First-principles data

Formula  Symmetry  Case  Functional  Remark  Result
Au8InSn2  #12  -2.25% isotropic strain within the (001) plane  HISS  -  calculated band-gap energy 0.00 eV
Cs2LiCrH6  #164  opposite spins on successive (10-10) layers  SOGGA  -  calculated band-gap energy 2.31 eV
KLaTi2O6  #123  -  MACE-MPA-0 (machine-learned potential)  -  atomic volume 12.2 Å^3/atom
KV2Br6  #162  ferromagnetically ordered  HSE06  -  calculated band-gap energy 0.00 eV
orthorhombic SrMoO3  -  uniaxial [001] strain of +1.5%  PBEsol  doubtful  density of states within about 0.2 eV of the Fermi energy 0.392 states/eV per atom
BiSb3As4Se4  #8  -  r2SCAN+D3(BJ)  -  atomic volume 26.8 Å^3/atom
SbAs3S4Te2  #8  constrained to the SbGa3S4Te2 lattice  mBJ  -  calculated band-gap energy 0.81 eV
TiCu2Zn  #123  -  r2SCAN  -  density of states within about 0.4 eV of the Fermi energy 0.721 states/eV per atom
BaYNaTe3  #63  constrained to the BaYAgTe3 lattice  PBEsol  -  Hill-averaged shear modulus GH 21.56 GPa; Young's modulus (Voigt–Reuss–Hill average) 55.40 GPa; Poisson's ratio (Hill) 0.284; longitudinal acoustic velocity (polycrystalline average) 3.558 km s⁻¹; transverse elastic wave velocity in the polycrystal 1.953 km s⁻¹
NbPt  #166  -  LDA  doubtful: it includes the strain energy of another functional's geometry  E − E(Pmma) 311.9 meV atom⁻¹
In4P2AsSb  P3m1  -  PBEsol  -  atomic volume 28.3 Å^3/atom
W2HfS5Te  Cm  -  r2SCAN+D3(BJ)  -  E_f -0.99 eV atom⁻¹